DFT results

1. beta-tin silicon (I41/amd), ε_[110] = +1.2%, uniaxial: GFN1-xTB (tight binding) lowest optical phonon at the zone centre (negative if imaginary) 126.7 cm⁻¹
2. hexagonal FeNiSn2 (P6/mmm), at a pressure of 3 GPa: PW91 density of states within about 0.4 eV of the Fermi level 0.672 states/eV per atom, spin polarisation near the Fermi level -14.79 %, largest spin moment on one atom 1.936 μB
3. trigonal NiPtAl3 (P3m1): LDA density of states within about 0.2 eV of the Fermi level 0.207 states/eV per atom
4. rhombohedral ordered Hf0.4Zr0.6O2 (R-3m): PBEsol mean electron effective mass 0.85 electron masses
5. rhombohedral CsLaCl4 (R-3m), at a pressure of 4.5 GPa: SevenNet-0 (machine-learned potential) (remark: without LO-TO splitting) highest zone-center phonon frequency 248 cm⁻¹
6. rhombohedral MnO (manganese(II) oxide) (R-3m): TPSS largest spin moment on one atom 4.316 μB [experiment: ordered moment 4.7 μB (NaCl type, rhombohedrally distorted, for Mn)]
7. LiCaMg2 (P4/mmm), +3.6% biaxial strain in the (001) plane: PBE+D3(BJ) volume 25.4 Å³ per atom
8. trigonal MoSeTe (P-3m1), under biaxial strain of +1.5% in the (0001) plane, other dimensions fixed: rev-vdW-DF2 energy relative to the unstrained cell 5.150 meV/atom, mean in-plane stress, positive in tension 2.557 GPa